compound	case	theory	remark	result
Co/Si-terminated CoSi₂(110) with adsorbed CH₃OH	-	rev-vdW-DF2	-	shortest bond from adsorbate O to surface Co 2.12 Å; C-H bond length within the adsorbate 1.10 Å; C-O bond length within the adsorbate 1.45 Å; O-H bond length within the adsorbate 0.98 Å
AlMe2(OiPr) adsorbed on bare Co(0001)	coverage 0.68 per nm², intact	vdW-DF2	at best metastable, as a reacted form is lower in r2SCAN+rVV10	shortest bond from adsorbate O to surface Co 2.07 Å